Computed values

rev-vdW-DF2 predicts that a single Sn_Al defect 1.1 Å beneath the Al-terminated Al₃Ta(110) surface has a vertical offset of Sn above the highest atoms of the clean substrate of -0.78 Å, a Sn displacement from the ideal lattice site of 0.27 Å, a shortest d(Sn–Ta) of 2.77 Å, a shortest d(Sn–Al) of 2.78 Å, a Sn Bader charge of -0.95 e and a maximum host-atom displacement of 0.13 Å. rev-vdW-DF2 gives the RhAl(110) slab with one Sn atom substituted at the Al site 4.3 Å below its Al/Rh-terminated surface a vertical offset of Sn above the highest atoms of the clean substrate of -4.28 Å, a Sn displacement from the ideal lattice site of 0.03 Å, a shortest d(Sn–Rh) of 2.61 Å, a shortest d(Sn–Al) of 3.03 Å, a Sn Bader charge of 0.69 e and a maximum host-atom displacement of 0.10 Å. rev-vdW-DF2 predicts that a single Sn-for-Mo substitution 2.4 Å under the terminating Si plane of Mo₃Si(110) (remark: metastable, as a structure with a displaced host atom lies lower) has a vertical offset of Sn above the highest atoms of the clean substrate of -2.29 Å, a Sn displacement from the ideal lattice site of 0.09 Å, a shortest d(Sn–Mo) of 2.61 Å, a shortest d(Sn–Si) of 2.61 Å, a Sn Bader charge of 0.12 e and a maximum host-atom displacement of 0.23 Å. rev-vdW-DF2 predicts that Sn substituting for one Ru atom 3.9 Å beneath the stepped Ru(101̄5) surface has a vertical offset of Sn above the highest atoms of the clean substrate of -3.82 Å, a Sn displacement from the ideal lattice site of 0.06 Å, a shortest d(Sn–Ru) of 2.70 Å, a Sn Bader charge of 0.60 e and a maximum host-atom displacement of 0.16 Å.